With GFN1-xTB (tight binding), we obtain for tungsten diselenide (space group No. 187) ([11-20], [1-100] shear strain component = +1.8%) (remark: doubtful) an electron effective mass m* of 0.63 m_e.
With SCAN+rVV10, we obtain for CaMo2O4 (space group I41/amd) an electron effective mass m* of 0.64 m_e.
With SCAN, we obtain for Cl6CsHgSb (space group No. 149) an electron effective mass m* of 1.29 m_e.
With DFT (PBEsol), we obtain for BGaN2 (space group No. 115) (+2% [110] uniaxial strain, lateral dimensions fixed) (remark: doubtful: the result may have an error that comes from the set-up or the analysis) an electron effective mass m* of 0.46 m_e.
With r²SCAN+D3(BJ), we obtain for C8H18N2Se4 (space group No. 12) (in the C8H18N2S4 lattice) an electron effective mass m* of 1.39 m_e.
Calculations on AuLi2S2Se2Ta (space group No. 42) with DFT (PBEsol) yield an electron effective mass m* of 0.34 m_e.
Calculations on BCsF2H2 (space group No. 1) with optB88-vdW yield an electron effective mass m* of 0.99 m_e.
With AK13, we obtain for Pb3ZnS2Te2 (space group P3m1) an electron effective mass m* of 0.76 m_e.
Calculations on carbon diselenide (space group No. 205) (P = 2 GPa) with DFT-LDA yield an electron effective mass m* of 1.18 m_e.
With r2SCAN meta-GGA, we obtain for Na2Sb2Th (space group No. 164) ([1-100], [11-20] shear strain component = +2.25%) (remark: doubtful) an electron effective mass m* of 0.65 m_e.
Calculations on 15R-zinc sulfide (+1.5% uniaxial strain parallel to [0001]) with r2SCAN meta-GGA yield an electron effective mass m* of 0.19 m_e. Experimentally, unstrained ZnS (phase not stated) has an electron mass of 0.27 m_e (300 K, zincblende and wurtzite not distinguished).
With PBEsol+D3, we obtain for C6H6N2O2 (space group Pna21) an electron effective mass m* of 3.09 m_e.
Calculations on N-niobium pentoxide (-2% (001) biaxial strain) with HSE06 hybrid DFT yield an electron effective mass m* of 0.75 m_e. In experiments on unstrained Nb2O5 (phase not stated), the electron mass is 3 m_e (density-of-states).
With DFT (PBEsol), we obtain for Ag3CuHg2S8Si2 (space group No. 1) an electron effective mass m* of 0.14 m_e.
With PBEsol+D3, we obtain for CuAlTe2 (space group I-42d) an electron effective mass m* of 0.10 m_e.
Calculations on C9H7N5 (space group No. 2) (P = 3 GPa) with rVV10 yield an electron effective mass m* of 2.76 m_e.